Compound, Symmetry, Method, Result
AlMgNaF6, "P-6c2, hexagonal", r2SCAN, formation energy per atom -3.7 eV/atom
In3Pd2Ac, "P6/mmm, hexagonal", PBE, calculated band gap E_g 0.0 eV
Co2BeO4, "P-3m1, trigonal", r2SCAN, K_0 240 GPa
20 µm thick 3C-BAs layer doped at 2 × 10¹⁵ cm⁻³, -, PBEsol, mixing energy relative to the binary end members 0.0 meV atom⁻¹
half-Heusler RhHfSb, -, r2SCAN+D4, ρ 10.97 g/cm3; energy above the convex hull of competing phases -286 meV atom⁻¹
"Si: silicon with 2 C and 1 O added, and 1 Si removed, structure 0ca7ec", -, r2SCAN, total energy change from the initial state -1.35 eV
NbYN2, "R-3m, rhombohedral", r2SCAN, formation energy per atom -1.6 eV/atom
RhAc, "Cmcm, orthorhombic", PBE, formation energy per atom -0.6 eV/atom